Calculated properties

Formula; Symmetry; Case; Method; Remark; Highest optical phonon frequency at Γ [cm^-1]
Sr2Ti2Sb2OF2; I4/mmm; +2.25% biaxial strain in the (001) plane; DFT-PBEsol; without LO-TO splitting; 413
rhombohedral C4Cl3CoO4Ge; R3, no. 146; P = 1.5 GPa; r²SCAN+D3(BJ); without LO-TO splitting; 2179
tetragonal ordered FeNi6In0.5Ga0.5; I4/mmm, no. 139; -; PET-OMat-S (machine-learned potential); without LO-TO splitting; 286
monoclinic CdSnMg2Se4; C2/m, no. 12; -; PET-OMat-S+D3(BJ) (machine-learned potential); without LO-TO splitting; 246
tetragonal Ru2ZrN; P4/nmm, no. 129; -; PET-OMat-S (machine-learned potential); without LO-TO splitting; 575
tetragonal NiPt2Ta; I4/mmm, no. 139; -; EAM (force field); "doubtful: it relaxed to a cell whose proportions differ from the given one's by over 8%; without LO-TO splitting"; 213
NbPt6Sn; P4/mmm; -; DFT-PBEsol; without LO-TO splitting; 211
orthorhombic CuAgS; Cmcm, no. 63; (001)-plane biaxial strain: -3%; DFT-PBEsol; without LO-TO splitting; 346
Cd6MnTe7; R3m; -; MACE-MPA-0 (machine-learned potential); without LO-TO splitting; 174
orthorhombic ordered ZrGa0.75Al0.25; Pmm2, no. 25; -; hybrid DFT (HSE06); without LO-TO splitting; 367
triclinic C10H24Cu2N4O8; P-1, no. 2; P = 0.5 GPa; rVV10; "not the ground state; without LO-TO splitting"; 3089
monoclinic In8Al2N8BiSb; Pm, no. 6; -; PET-MAD-S 1.6 (machine-learned potential); without LO-TO splitting; 752
cubic TlCdLi2; F-43m, no. 216; -; DFT (r2SCAN); without LO-TO splitting; 296
monoclinic Bi3La6PSe2; C2/m, no. 12; -; DFT-PBEsol; without LO-TO splitting; 226
trigonal In5AlP5Bi; P3m1, no. 156; -; GFN1-xTB (tight binding); without LO-TO splitting; 353
tetragonal PbAu4; I4/mmm, no. 139; -; PET-OMat-S (machine-learned potential); without LO-TO splitting; 136
trigonal Sn2Cu2YBa; P-3m1, no. 164; -; PET-MAD-S 1.6 (machine-learned potential); without LO-TO splitting; 178
rhombohedral RhCs3F6; R-3, no. 148; -; PET-MAD-S 1.6 (machine-learned potential); without LO-TO splitting; 515
Mg5PbSSe5; R3; -; PET-OMAD-S (machine-learned potential); without LO-TO splitting; 300
tetragonal Au2PtSc; P4/mmm, no. 123; -; hybrid DFT (HSE06); without LO-TO splitting; 210
orthorhombic AuUCsS3; Cmcm, no. 63; -; PET-OMat-S (machine-learned potential); without LO-TO splitting; 295
RuPdAs; F-43m; -; DFT-PBEsol; without LO-TO splitting; 249
orthorhombic Pt2B; Pnnm, no. 58; -; PET-OMat-S (machine-learned potential); without LO-TO splitting; 595
tetragonal InBa4; I4/m, no. 87; -; PET-OMAD-S (machine-learned potential); without LO-TO splitting; 92